Simulation summary

AuInCa4N2 (No. 38)
functional: DFT-PBEsol
density of states within about 0.4 eV of the Fermi level: 0.323 states/eV per atom
highest zone-centre vibration of the computed cell: 469.1 cm⁻¹
energy of mixing from Ca2AuN and Ca2InN in the P21/m structure: 21.79 meV/atom

Hf2CN (No. 166), Ti(Hf) center, 7.14% Ti doping
functional: DFT-PBEsol
lattice constant a: 3.209 Å
lattice constant c: 15.74 Å
mean distance from the doped site to its 6 nearest neighbours: 2.243 Å
change in volume per atom: -1.127 %

titanium tetrafluoride (No. 139)
functional: PBE0
theoretical band gap: 5.68 eV

YSiGeTaO8 (No. 119)
functional: DFT-PBE
energy of formation: -2.66 eV per atom